DFT results

We ran r2SCAN-D4//PBE0-D3(BJ) on the gas-phase reaction Ru(dmpd)2 → Ru(CH3C(CH2)CHC(CH2)CH2) + Hdmpd (Hdmpd: 2,4-dimethyl-1,3-pentadiene, dmpd: 2,4-dimethylpentadienyl) (remark: not checked against measurements) and found that its reaction enthalpy at 298 K is 401.3 kJ/mol. We ran DFT-HSE06 on an O vacancy near the interface of HfO₂/SiO₂ on the (001) surface of Si (2.6 Å into the amorphous SiO2 from interface 4, the lower (001) face of Si against SiO2, at a site bonded to 2 Si, Fermi level at the VBM of Si, against O2 molecules) (remark: one site in one model; not converged with the cell's size; not checked against measurements) and found that its formation energy (charge +2) is 7.07 eV and its formation energy (charge +1) is 6.52 eV. We ran r2SCAN+rVV10//rev-vdW-DF2 on CO adsorbed on Mo(110) precovered with 7.1 CO per nm² (1.12 nm² cell) (remark: the same calculation in rev-vdW-DF2 missed its lab check on clean surfaces) and found that its adsorption energy (negative if bound) is -1.82 eV and its change in adsorption energy from the clean surface (positive if weaker) is 0.34 eV. We ran one-shot HSE06 on r2SCAN+rVV10 orbitals and geometries on an unsupported 8-cation-layer HfO₂ (1̄01) slab cleaved from the monoclinic P21/c phase (1 O per face in a 35 Å² surface unit cell, each replaced with 2 Cl) (remark: this method missed its lab check; the k-mesh can miss a band edge) and found that its ionisation energy (from the bulk band edge, mean of both faces) is 9.72 eV. We ran rev-vdW-DF2 on the elementary step B2_ads → 2 B_ads at the Si-terminated CoSi₂(111) surface (remark: not checked against measurements) and found that its reaction energy (each species adsorbed separately) is 0.85 eV. We ran harmonic transition-state theory on optB88-vdW//rev-vdW-DF2 on the decomposition of adsorbed SiHCl to adsorbed SiCl and adsorbed H on the silicon-terminated (101̄1) face of hexagonal MoSi₂ (remark: the same calculation in rev-vdW-DF2 missed its lab check on barriers; an earlier saddle may be higher; no saddle was found on the path) and found that its log10 of the forward rate constant in s⁻¹ (200 °C) is 11.5, its log10 of the forward rate constant in s⁻¹ (300 °C) is 11.9, its log10 of the forward rate constant in s⁻¹ (400 °C) is 12.2 and its log10 of the backward rate constant in s⁻¹ (300 °C, per site at unit coverages) is 8.5. We ran DFT-r2SCAN on interstitial Cu in amorphous TaB₂ (geometry-optimized from the largest cavities, site average) (remark: a learned potential made the glass) and found that its Bader charge of Cu (at rest) is 0.01 e, its Bader volume of Cu (at rest) is 10.5 Å³, its magnetic moment of Cu (at rest) is 0.0 μB and its distance from Cu to its nearest atom (at rest) is 2.04 Å. We ran ωB97M-V/SMD//B3LYP-D4 on the first transition state in the aqueous cleavage of the Ge-Ge bond of Ge(GeH3)2(OH)-GeH3 (a cluster model of germanium) by OH⁻ (3 further explicit waters, etchant at 1 mol/L, associative path; at this point: Ge-O forms and H transfer) and found that its Ge-Ge Wiberg bond order (bond to the leaving group) is 0.97, its intrinsic atomic orbital charge on the central Ge is 0.46 e, its intrinsic atomic orbital charge on the leaving Ge is 0.28 e and its Ge-O Wiberg bond order (forming bond) is 0.09. When the acid hydrolysis reaction of Si(OH)₃-OAl(OH)₂(H₂O) with H₃O⁺ (aqueous Si–O cleavage, Al silicate cluster model) (3 added explicit waters, c(etchant) = 1 mol/L, along the associative path) is calculated with LC-ωPBE-D3(BJ)/SMD//B3LYP-D4 (remark: this method missed its lab check; includes the metal's uptake of water; the metal may hold too few waters; forms with a further bridge, which can be much lower, were left out), the Gibbs energy of the reactant complex relative to the separated reactants (25 °C) is -12.8 kJ/mol, the Gibbs energy of the first intermediate relative to the separated reactants (adduct, 25 °C) is 53.4 kJ/mol, the Gibbs energy of the second transition state relative to the separated reactants (H transfer, 25 °C) is 61.5 kJ/mol, the Gibbs energy of the second intermediate relative to the separated reactants (adduct, 25 °C) is 53.1 kJ/mol, the Gibbs energy of the third transition state relative to the separated reactants (Si-O breaks, 25 °C) is 58.3 kJ/mol and the Gibbs energy of the product complex relative to the separated reactants (25 °C) is 9.8 kJ/mol. We ran ωB97M-V//ωB97X-D3(BJ) on the gas-phase dissociative ionization e⁻ + SiCpH3 → SiCpH2 + H⁺ + 2 e⁻ (remark: not checked against measurements) and found that its thermochemical threshold energy at 0 K is 17.38 eV. When *CH₂CHCCH₂O → *CHCHCCH₂O + *H over Ru(101̄1) is calculated with optB88-vdW//rev-vdW-DF2 (remark: not checked against measurements), the reaction energy (each species adsorbed separately) is -0.22 eV. When a free pair of neutral phosphorus and vanadium atoms (lowest state found, referenced to the free atoms) is calculated with scalar-relativistic MP2 (remark: not checked against measurements), the interaction energy (1.8 Å apart) is -1.567 eV and the interaction energy (2 Å apart) is -1.368 eV. We ran r2SCAN+rVV10 on Zr single atom + V_S(top) in free-standing 1H-WS₂ monolayer (adsorbed from above) and found that its Bader charge of Zr is 1.33 e, its Hirshfeld moment of Zr is 0.00 μB, its net spin moment is 0 μB and its shortest Zr-W distance is 2.74 Å. We ran ωB97M-V without VV10//ωB97X-D3(BJ) on gaseous RuH3 (name: ruthenium trihydride) (remark: not checked against measurements) and found that its mean static electronic polarizability is 6.18 Å³. When O on P's site at the intrinsic stacking fault on (111) in GaP (F-43m) (charge +1, relative to its site in the bulk on the polar fault's lower-energy side) is calculated with r2SCAN (VASP) (remark: not checked against measurements; uncertain by about 0.005 eV from the potential step across the fault), the site energy (0.4 Å from the fault's middle towards the anion face, in hexagonal stacking) is -0.008 eV, the site energy (2.8 Å from the fault's middle towards the cation face, in hexagonal stacking) is -0.018 eV, the site energy (3.6 Å from the fault's middle towards the anion face, in cubic stacking) is 0.020 eV, the site energy (5.9 Å from the fault's middle towards the cation face, in cubic stacking) is 0.014 eV and the site energy (9.9 Å from the fault's middle towards the anion face, in cubic stacking) is 0.001 eV. When the gas-phase dissociative ionization e⁻ + CBr → C + Br⁺ + 2 e⁻ is calculated with B2GP-PLYP-D3(BJ)//ωB97X-D3(BJ) (remark: not checked against measurements), the thermochemical threshold energy at 0 K is 14.95 eV. When gas-phase negative ion formation via e⁻ + RuH(CO)₂ → Ru(CO)₂ + H⁻ is calculated with B2GP-PLYP-D3(BJ)//ωB97X-D3(BJ) (remark: not checked against measurements), the thermochemical threshold energy at 0 K is 1.85 eV. When an In atom (bonded to 5 O; 3.92 Å from the defect) at an O vacancy (charge 0; the missing O was bonded to 3 In; nearest metals In at 1.8 Å, In at 1.8 Å, In at 2.1 Å, Ga at 3.6 Å and Zn at 3.7 Å) in a-In–Ga–Zn–O with cation ratio In:Ga:Zn = 3:1:2 is calculated with HSE06 on r2SCAN geometries (remark: such values missed their lab check, which had only other elements; a learned potential made the glass), the quadrupole coupling C_Q of ¹¹⁵In is 187 MHz. When Me-amd* + BH₂* formation from BH₂N(C(CH₃)(NCH₃))(CH₃)* on a (111)-oriented Rh surface (Me-amd: N,N'-dimethylacetamidinate) is calculated with harmonic transition-state theory on rev-vdW-DF2 (remark: this method missed its lab check on barriers), the log10 of the forward rate constant in s⁻¹ (200 °C) is 5.1, the log10 of the forward rate constant in s⁻¹ (300 °C) is 6.6, the log10 of the forward rate constant in s⁻¹ (400 °C) is 7.6, the log10 of the backward rate constant in s⁻¹ (300 °C, per site at unit coverages) is 8.5 and the log10 of the reaction probability per collision from the gas (300 °C) is 0.0. When tetragonal (P42/nmc) HfO2 with Al on 6.25% of the cation sites, Y on 6.25% of the cation sites and compensating vacancies on 3.12% of the O sites (stress-free, one quasi-random Hf28Al2Y2O62 cell) is calculated with DFT-HSE06 (remark: the same calculation in r2SCAN+rVV10 missed its lab check; the tetragonal cell is distorted, and is tetragonal only on average), the mean static permittivity (at fixed strain) is 25.8, the lowest principal static permittivity (at fixed strain) is 21.9, the middle principal static permittivity (at fixed strain) is 24.9 and the highest principal static permittivity (at fixed strain) is 30.4. We ran r2SCAN ΔSCF on r2SCAN+rVV10 geometries on a C atom (bonded to H, O and 2 C) of intact adsorbed iPrOH on adsorbate-free Ge(100) with buckled Ge-Ge dimers in a p(2×2) arrangement (surface coverage 0.78 nm⁻²) (remark: not checked against measurements; less sure, as electrons probably drifted into a level that the hole pulls down) and found that its core-level C 1s binding-energy shift (relative to C bonded to H, O and 2 C in gaseous iPrOH) is -0.55 eV and its final-state (screening) part of the C 1s shift (relative to C bonded to H, O and 2 C in gaseous iPrOH) is -2.03 eV. When the gas-phase reaction Si(CH3)2(N(CH3)2)2 + SiH(OSiH3)3 → Si(CH3)2(N(CH3)2)(Si(OSiH3)3) + HN(CH3)2 (second reactant: a molecular model of a hydride; surface modeled: silica) is calculated with ωB97X-D3(BJ), the reaction entropy at 298 K and 1 bar is -2.7 J/(mol K) and the zero-point contribution to the reaction enthalpy is 6.1 kJ/mol. We ran r2SCAN-D4/SMD//B3LYP-D4 with no outer waters on the aqueous conversion of [Ru(OH)4(H2O)2] (octahedral, triplet) to [Ru(OH)4(H2O)2] (octahedral, singlet) (remark: not checked against measurements) and found that its standard Gibbs energy change at 25 °C is 35.5 kJ/mol. When an O atom (bonded to 1 In, 1 Ga and 1 Zn; 2.89 Å from the defect) at an O vacancy holding two H (charge 0; as two H on metals; the missing O was bonded to 1 In, 1 Ga and 2 Zn; nearest metals Ga at 1.8 Å, Zn at 2.0 Å, In at 2.2 Å, Zn at 2.3 Å and In at 3.6 Å) in amorphous InGaZnO₄ cooled from the melt at 270 K/ps is calculated with DFT-r2SCAN (remark: such values missed their lab check; a learned potential made the glass), the quadrupole coupling C_Q of ¹⁷O is 5.49 MHz and the field-gradient asymmetry η is 0.13.